IGZO [P2/m], silver at the gallium position (AgGa), Ga and Zn ordered in rows, charge -1, spin 1/2, about Cs symmetry, nucleus: O with 1 Ga at 1.82 Å, 2 Zn at 1.92 to 2.13 Å and 1 Ag at 2.22 Å, 2.22 Å from the atom with the most spin, mean of 2 alike by hybrid DFT (HSE06) -> isotropic hyperfine parameter a for ¹⁷O -27.3 MHz, anisotropic ¹⁷O hyperfine coupling constant b (A∥ = a + 2b) -11.3 MHz, atomic spin population (Voronoi partitioning) 0.063 electrons, s-orbital spin population in the atom's PAW sphere 0.004 electrons, p-projected spin magnetization within the atom's PAW sphere 0.056 electrons